First-principles data

Crystal & Space group & Case & Method & Remark & Surface energy per unit area [J/m^2] \\
\hline
(010)-oriented orthorhombic lanthanum orthotantalate surface & - & d$_{slab}$ = 22.5 Å & PBE & - & 0.66 \\
(11$\bar{2}$0)-oriented AlMg surface & #166 & d$_{slab}$ = 9.2 Å & PBE & - & 0.70 \\
(110)-oriented zinc-blende indium monoantimonide surface & #216 & d$_{slab}$ = 11.7 Å & SevenNet-l3i5 (machine-learned potential) & - & 0.30 \\
(11$\bar{2}$0)-oriented hexagonal molybdenum monophosphide surface & - & d$_{slab}$ = 8.0 Å & PBE & doubtful: it includes the strain energy of another functional's geometry & 2.48 \\
(100)-oriented PtIrGeSi surface & #31 & d$_{slab}$ = 7.2 Å & PET-MAD-S 1.6 (machine-learned potential) & - & 1.66 \\
Cd2ZnTe3 & P3m1 & (11-20) surface, 9.0 Å film & PW91 & doubtful: it includes the strain energy of another functional's geometry & 0.25 \\
(11$\bar{2}$0)-oriented ordered Ta$_{0.5}$Nb$_{0.5}$As$_{0.5}$P$_{0.5}$ surface & #156 & d$_{slab}$ = 5.1 Å & MACE-MPA-0 (machine-learned potential) & - & 1.74 \\
SnSe$_{2}$ (stannic selenide) & #122 & (110) face, d$_{slab}$ = 8.9 Å & r²SCAN & - & 0.51 \\
(100)-oriented CaCO surface & #107 & d$_{slab}$ = 7.2 Å & PBE+D3 & doubtful: it includes the strain energy of another functional's geometry & 0.61 \\
(010)-oriented CV$_{2}$ surface & #60 & d$_{slab}$ = 8.5 Å & LDA & doubtful: it includes the strain energy of another functional's geometry & 3.89 \\
(001)-oriented MnP-type platinum monosilicide surface & - & d$_{slab}$ = 8.9 Å & PET-OMAD-S (machine-learned potential) & - & 1.68 \\
(110)-oriented chalcopyrite silver gallium ditelluride surface & - & d$_{slab}$ = 11.1 Å & LDA & doubtful: it includes the strain energy of another functional's geometry & 0.41 \\